With r2SCAN+D3(BJ), we obtain for monoclinic AcLuO<sub>2</sub>Se (space group C2/m, monoclinic) (remark: doubtful: it includes the strain energy of another functional's geometry) a formation energy of -3.33 eV/atom. With SOGGA, we obtain for tetragonal Fr<sub>2</sub>MgH<sub>4</sub> (space group I4/mmm, tetragonal) a formation energy of -0.21 eV/atom. Calculations on tetragonal MgLaPd<sub>2</sub>Al (space group I-4m2, tetragonal) with MS2 yield a formation energy of -0.70 eV/atom. With PBEsol, we obtain for Al4PAs3 (space group P3m1) a formation energy of -0.46 eV/atom. With r2SCAN, we obtain for rhombohedral Mg<sub>2</sub>CdZnS<sub>4</sub> (space group R3m, rhombohedral) a formation energy of -1.27 eV/atom. Calculations on rhombohedral RbLiBr<sub>2</sub> (space group R-3m, rhombohedral) with r2SCAN yield a formation energy of -1.88 eV/atom. Calculations on rhombohedral Sc<sub>2</sub>SnP (space group R-3m, rhombohedral) with PBEsol yield a formation energy of -1.13 eV/atom. With LDA, we obtain for tetragonal TaPd<sub>2</sub> (space group I4/mmm, tetragonal) a formation energy of -0.47 eV/atom. With optB86b-vdW, we obtain for Sr4SbCl5 (space group Immm) (remark: doubtful: it includes the strain energy of another functional's geometry) a formation energy of -2.28 eV/atom. With r2SCAN, we obtain for Ba2ZrSnN4 (space group I-4) a formation energy of -0.92 eV/atom. With PBEsol+D3, we obtain for orthorhombic Mg<sub>5</sub>S<sub>3</sub>Te<sub>2</sub> (space group Imm2, orthorhombic) (remark: doubtful: it includes the strain energy of another functional's geometry) a formation energy of -1.18 eV/atom. With PET-OMAD-S (machine-learned potential), we obtain for monoclinic MgPb<sub>4</sub>Te<sub>4</sub>Se (space group C2/m, monoclinic) a formation energy of -0.49 eV/atom. With vdW-DF, we obtain for tetragonal AgBiF<sub>4</sub> (space group I4<sub>1</sub>/amd, tetragonal) a formation energy of -2.19 eV/atom. Calculations on orthorhombic Pd<sub>3</sub>MgO<sub>6</sub> (space group Cmmm, orthorhombic) with r2SCAN+rVV10 yield a formation energy of -1.10 eV/atom. With PET-OMat-S (machine-learned potential), we obtain for orthorhombic Hg<sub>5</sub>SSe<sub>3</sub>Te (space group Imm2, orthorhombic) a formation energy of -0.16 eV/atom. Calculations on In2GaAlSbAs2P (space group Cm) with r2SCAN yield a formation energy of -0.37 eV/atom.